First-principles data

* δ′-NbN (P63/mmc), +2.4% biaxial strain in the (0001) plane, other dimensions held: DFT-r2SCAN phonon-limited in-plane resistivity ρ_ab at room temperature 23.06 μΩ cm, phonon-limited electrical resistivity ρ_c at room temperature 18.02 μΩ cm, electron-phonon coupling parameter 0.217, electron mean free path (EMFP) at room temperature 12.56 nm [measured: unstrained NbN (fcc, Fm-3m): resistivity 78 μΩ cm; unstrained NbN (phase not stated): resistivity 60 μΩ cm (300 K, nitrided powder), electron–phonon coupling constant 0.95 (femtosecond pump-probe reflectivity)]